DFT results

tetragonal LiMoOF₄ (P4/n) by r2SCAN+U+rVV10 -> compression modulus 31 GPa
trigonal Hf₂NbC₃ (P-3m1) by isotropic Eliashberg theory in r2SCAN -> r2SCAN superconducting transition temperature from isotropic Eliashberg theory 3.1 K
RaCu2O4 (Cmmm) by HSE06 -> mean atomic volume 16.7 Å³ per atom
tetragonal AsSe (arsenic monoselenide) (I4/mmm) by rev-vdW-DF2 -> density 5.47 g/cm³, formation energy ΔE_cp relative to the most competing phases 107 meV/atom, DOS at E_F 0.17 per eV per atom; vs experiment: AsSe (monoclinic, P21/c): density = 4.811 g/cm³
orthorhombic MnAlAsSe (Pmm2) by HSE06 -> calculated smallest direct band-gap energy E_g,dir 2.27 eV
KBeN (I4/mmm) by r2SCAN -> G 9 GPa, elastic modulus 25 GPa
tetragonal Cs₂Li₂HfO₄ (P4₂/mcm) by HSE06 -> calculated E_gap 5.38 eV
monoclinic LaAgZnTeO₆ (P2₁) by r2SCAN -> calculated E_gap 1.73 eV
PtZn4 (Im-3m), (110) surface by r2SCAN -> γ_surf 1.11 J/m^2
tetragonal La₂PdThO₆ (P4/mmm) by r2SCAN -> G 70 GPa, elastic modulus 183 GPa
tetragonal BaMg₂Ag₄ (I4/mmm) by r2SCAN -> mean atomic volume 22.4 Å³ per atom
orthorhombic YGeSbTe₄ (Pnma), temperature: 900, bands: hse06, carriers: holes, doping: 19 by r2SCAN's bands fitted to HSE06's (with spin-orbit coupling) -> HSE06 band gap of the underlying bands, including spin–orbit coupling 0.60 eV